Simulation summary

At the HSE06 level, a Br_{i} center in monoclinic gallia (in the lowest-energy configuration along its migration path) (remark: not checked against measurements) shows a lowest eigenvalue of the elastic dipole tensor in charge state +1, with the Fermi level at the VBM (positive for lattice expansion) of 19.8 eV, a middle of the three eigenvalues of the elastic dipole P, charge state q = +1, Fermi level pinned at the VBM, P > 0 for expansion of 21.6 eV and a P1 in the +1 charge state for EF = Ev (elastic dipole principal values ordered P1 ≥ P2 ≥ P3, positive for dilatation of the crystal) of 41.6 eV.
According to r2SCAN + T-matrix and Boltzmann transport, a Si_{N} center in wurtzite aluminium nitride [P63mc, hexagonal] (defects of charge -1 at 1×10²⁰ cm⁻³, no scattering by free electrons or holes, mean over crystal directions) (remark: this method missed its lab check on dopants that give free carriers; the defect's scattering is probably a little low; the change in the bonds probably reaches beyond the atoms calculated) has a phonon thermal conductivity at room temperature with defect-induced force-constant changes but no mass difference of 155 W m⁻¹ K⁻¹.
According to r2SCAN on HSE06 geometries, the Al_{Si}-As_{Si} associate in alpha-quartz silicon dioxide [P3221, trigonal] (charge +1, spin 1/2, about C1 symmetry, nucleus: O with 2 Si at 1.60 to 1.63 Å, 2.62 Å from the atom with the most spin) (remark: HSE06, which gave the structure, may spread the hole too far; in a test radical the isotropic part was over 25% off the all-electron value) has a ¹⁷O isotropic hyperfine coupling constant of -2.75 MHz and a ¹⁷O dipolar hyperfine coupling T (A∥ = a_iso + 2T) of -5.11 MHz.
According to r2SCAN + Landauer transport, Co solute at the (10-12)[1-210] STGB in hcp Ru (Ru-site substitution, solute areal density 1.46 nm⁻²) (remark: this method missed its lab check on pure metals' clean boundaries; what a magnetic solute adds depends strongly on the functional; the functionals differ on the solute's moment; may not be converged) has a specific resistance for spin-up electrons of 1.04 fΩ m² and a spin-down areal resistance of 1.06 fΩ m².
According to rev-vdW-DF2, the Al-terminated θ-CuAl2(001) surface with one Al atom at 4.7 Å depth replaced by Zr (remark: this method missed its lab check on pure metals) has an E_sub (Zr replacing Al, solid Zr and Al as references) of -0.52 eV.
At the r²SCAN level, an O atom (bonded to 3 In and 1 Ga; 3.56 Å from the defect) at an O vacancy (charge +2; the missing O was bonded to 4 In; nearest metals In at 2.1 Å, In at 2.3 Å, In at 2.7 Å, In at 2.9 Å and In at 3.2 Å) in amorphous In-Ga-Zn oxide (In:Ga:Zn = 10:1:1) (remark: not checked against measurements; a learned potential made the glass; without the cell's charged background, about 0.2 eV higher per unit of positive charge; with the core hole its sign may differ) shows an O 1s BE shift (initial state only) vs. mean O BE of the defect-free film of 0.28 eV and an initial-state ΔBE(O 1s) vs. the same atom without the defect of -0.03 eV.
According to rev-vdW-DF2, a 6-atom Al cluster on bare monoclinic HfO2(-111) (lowest form found, unreacted with the surface) (remark: the same calculation in r2SCAN+rVV10 missed its lab check; rests on an intact structure that is metastable against reacting with the surface) has an Eb = [n E_adatom/slab − E_cluster/slab − (n − 1) E_slab]/n of 0.59 eV and an adatom detachment energy (one atom, final state an isolated adatom) of 1.05 eV.
According to r²SCAN, Ag-for-Nb substitution in amorphous NbN (mean of the per-site values) (remark: not checked against measurements; a learned potential made the glass; some hops differ from the host atom's; sites were chosen for an easy hop of the host's atom) has an impurity–vacancy binding energy with a neighboring V_Nb (positive values mean attraction) of 0.42 eV.
At the r2SCAN + T-matrix and Boltzmann transport level, a Li_{C} center in 4H-carborundum (4H polytype, C k site, charge state -1, off-site Li resembling an interstitial-vacancy pair, free-carrier scattering neglected, defect concentration 1×10²⁰ cm⁻³, directionally averaged) (remark: this method missed its lab check on dopants that give free carriers; the defect's scattering is probably a little low) shows a reduction in lattice thermal conductivity at room temperature of 53 % and a Δ(1/κ) at room temperature of 2.7 m K/kW.
According to DD-RSH-CAM, La on Al's site in ScAl7N8 [Cm] (an ordered alloy, on the 2a site with 4 N neighbours at a mean 1.91 Å) has a nearest-neighbour La–N distance, charge state +2 of 2.24 Å, a lanthanum displacement from the lattice site in the +2 charge state of 0.13 Å, a nearest-neighbour La–N distance, charge state +1 of 2.27 Å, a lanthanum displacement from the lattice site in the +1 charge state of 0.14 Å, a nearest-neighbour La–N distance, charge state 0 of 2.29 Å and a lanthanum displacement from the lattice site in the 0 charge state of 0.03 Å.
According to HSE06 on r2SCAN+rVV10 geometries, layered hexagonal (held flat) GaN with La on 16.7% of the cation sites (clamped to the wurtzite phase's (0001) plane at -2% biaxial strain, one quasi-random Ga40La8N48 cell) (remark: not checked against measurements) has a relative energy (wurtzite film = 0) of 458.5 meV per formula unit.
According to PBE0-D3(BJ)//ωB97X-D3(BJ), the gas-phase ion-pair formation e⁻ + Ag(dmae) → Ag⁻ + dmae⁺ (rearranged) + e⁻ (dmae: 2-dimethylaminoethoxo) (remark: not checked against measurements) has a thermodynamic threshold energy at 0 K of 5.82 eV.
According to HSE06 (partly with r2SCAN force constants) + T-matrix and Boltzmann transport, B on Ga's site in wurtzite GaN [P63mc] (neutral, averaged over directions) (remark: the same calculation in r2SCAN missed its lab check; from a small supercell, whose images affect the defect strongly) has a defect concentration for a 10% reduction in lattice thermal conductivity at room temperature of 1.5e+19 cm⁻³ and a defect concentration for a 50% reduction in lattice thermal conductivity at room temperature of 2.6e+20 cm⁻³.
At the PBEsol level, lead tantalum selenide (PbTaSe2) [P-6m2, hexagonal] (structure optimized with r2SCAN) (remark: the lattice has imaginary phonons at 295 K in one or more functionals) shows a ρ₀λ product along a (constant mean free path approximation) of 14.8 ×10⁻¹⁶ Ω m², a resistivity–mean free path product for transport along c, constant-λ approximation of 52.0 ×10⁻¹⁶ Ω m² and a ρλ product (constant mean free path, from the direction-averaged conductivity) of 19.5 ×10⁻¹⁶ Ω m².
According to RPBE on r2SCAN+rVV10 geometries, one Au atom on a free-standing 1H-MoS2 monolayer with a top-bottom S vacancy pair at the closest possible separation (remark: the same calculation in r2SCAN+rVV10 missed its lab check) has an adsorption energy at the most stable site, relative to the isolated atom (positive = bound) of 1.78 eV, an energy at the top of the pass-through barrier, relative to the atom far from the sheet of 1.95 eV, an energy of the lowest-energy site referenced to the adatom on the pristine sheet of -1.45 eV and a ΔETS for passing through the sheet (ref. adatom on pristine sheet) of 2.28 eV.
At the r2SCAN+rVV10 level, the etch step (*Si)2(*SiF)Si• + HBr(g) → (*Si)2(*SiF)SiBr + H(g) (the dangling bond taking Br from HBr) on Si(100)-(2×1), with one F on each dimer atom (1.18 nm² cell) shows a r(Si-Br) at the TS, bond formed of 2.31 Å, a bromine-hydrogen distance in the transition-state geometry, for the bond that breaks of 1.98 Å and a lower bound on the barrier's imaginary frequency along the reaction coordinate at the transition state of 322 cm⁻¹.